Simulation summary

## amorphous SiO2 slab bearing 4.1 OH per square nanometer of surface, band of the antisymmetric Si-O stretch of OH bonded to Si (one mode per cell) at the reacting site before the step (O)2Hf(NEtMe)2* + H2O → (O)2Hf(NEtMe)(OH)* + HNEtMe (earlier: Hf(NEtMe)4 binds at O-H and loses NEtMe as HNEtMe, then the grafted group loses NEtMe as HNEtMe to another O-H), cell covering 1.5 square nanometres
rev-vdW-DF2 results
remark: one small patch, and a learned potential made the glass
average length of the bonds undergoing the stretching vibration: 1.618 Å